Computed values

compound, space group, case, theory, remark, result
ordered CuSe0.25Te0.75, P-6m2, "point defect P_Te (site 1 of 2), 1 out of 12", DFT-PBE, -, density of states within about 0.4 eV of the Fermi level 0.485 states/eV per atom
Li2FeCl4, Cmmm, "neutral point defect Fe_Li, supercell of 28 atoms", DFT-PBEsol, -, density of states within about 0.4 eV of the Fermi level 0.440 states/eV per atom; spin polarisation near the Fermi level -99.99 %; net spin moment of the cell 19 μB; largest spin moment on one atom 3.325 μB
TaWMo2S8, P-6m2, "neutral point defect V_S (site 4 of 4), supercell of 36 atoms", PBE+D3(BJ), doubtful, density of states within about 0.4 eV of the Fermi level 0.213 states/eV per atom
TaMoSe3Te, P3m1, "neutral point defect Se_i, supercell of 24 atoms", r2SCAN+rVV10, "doubtful: the cells may differ in a second way, such as a distortion that only some of them made, so their differences needn't come from the stated change", density of states within about 0.4 eV of the Fermi level 0.320 states/eV per atom
Hf2TiC3, Immm, -, WC, -, density of states within about 0.4 eV of the Fermi level 0.156 states/eV per atom
ordered Sn0.5Ge0.25Si0.25, P3m1, -, DFT-PBEsol, -, density of states within about 0.4 eV of the Fermi level 0.154 states/eV per atom
Re2AlB2, Cmmm, "neutral point defect V_Al, supercell of 25 atoms", DFT-PBEsol, -, density of states within about 0.4 eV of the Fermi level 0.307 states/eV per atom
W2Ge3, I4/mmm, "neutral point defect V_Ge (14-fold site), supercell of 25 atoms", DFT-PBE, -, density of states within about 0.4 eV of the Fermi level 0.576 states/eV per atom
L12 WCo3, -, -, DFT-PBE, -, density of states within about 0.4 eV of the Fermi level 0.791 states/eV per atom; spin polarisation near the Fermi level -11.39 %; largest spin moment on one atom 0.315 μB
TaVN2, P-6, -, DFT-r2SCAN, -, density of states within about 0.4 eV of the Fermi level 0.205 states/eV per atom
Re3Ir, I4/mmm, -, DFT-PBEsol, -, density of states within about 0.4 eV of the Fermi level 0.764 states/eV per atom
Hf3Se5Te, P3m1, "neutral point defect V_Hf (site 1 of 3), supercell of 36 atoms", PBE+D3(BJ), -, density of states within about 0.4 eV of the Fermi level 0.206 states/eV per atom
ordered CdS0.5Se0.5, R-3m, "neutral point defect S_Se, supercell of 28 atoms", WC, -, density of states within about 0.4 eV of the Fermi level 0.116 states/eV per atom
RuOs, C2/m, -, PW91, -, density of states within about 0.4 eV of the Fermi level 0.734 states/eV per atom
Si2CGe, P3m1, "B substituting for C, 1 in 9", vdW-DF-cx, -, density of states within about 0.4 eV of the Fermi level 0.172 states/eV per atom
Au4In4Sn3Sb, Pm, -, optB88-vdW, -, density of states within about 0.4 eV of the Fermi level 0.390 states/eV per atom